{"formula": "Sn2S2TeSe", "case": "two-dimensional crystal", "xc": "DFT-PBEsol", "remark": "doubtful: the cell and its end members may not have kept one structure", "energy of mixing from SnSSe and SnSTe as such sheets [meV/atom]": 4.083}
{"formula": "GaAlP2", "sg": "R3m", "case": "neutral Al antisite on the P site (next to 1 Al and 3 Ga), 28-atom simulation cell, with respect to the elemental phases", "xc": "DFT-PBE", "defect formation energy [eV]": 3.45}